Computed values

compound & symmetry & theory & reflectance (450 nm) [%] & reflectance (550 nm) [%] & reflectance (633 nm) [%] & reflectance (650 nm) [%] \\
\hline
La$_3$Zn$_3$Ge$_2$ & Cmcm & r2SCAN meta-GGA & 45 & 47 & 49 & 49 \\
CeBiNpN$_2$ & I4mm & r2SCAN meta-GGA & 34 & 40 & 44 & 45 \\
W3Mo & Cmmm & r2SCAN meta-GGA & 53 & 57 & 56 & 55 \\
delta-Pd$_2$Al$_3$ & - & r2SCAN meta-GGA & 39 & 53 & 54 & 52 \\
ordered LaGe$_{0.5}$Si$_{1.5}$ & Imm2 & r2SCAN meta-GGA & 46 & 52 & 56 & 57 \\
Ba$_3$Rh$_7$In$_2$ & R$\bar{3}$m & r2SCAN meta-GGA & 50 & 57 & 60 & 60 \\
La$_3$Cu$_2$Si$_4$ & C2/m & r2SCAN meta-GGA & 42 & 44 & 47 & 48 \\
Sc$_4$PtCu$_2$Zn & R$\bar{3}$m & r2SCAN meta-GGA & 33 & 41 & 49 & 51 \\
Ta2NbB2 & P4/mbm & r2SCAN meta-GGA & 51 & 51 & 54 & 54 \\
Y$_4$AuSe$_2$S & P2/m & r2SCAN meta-GGA & 31 & 36 & 38 & 39 \\
Y$_2$RuZn & P4/mmm & r2SCAN meta-GGA & 46 & 48 & 49 & 50 \\
CaAu$_6$Si$_2$ & P4/mmm & r2SCAN meta-GGA & 51 & 57 & 63 & 64 \\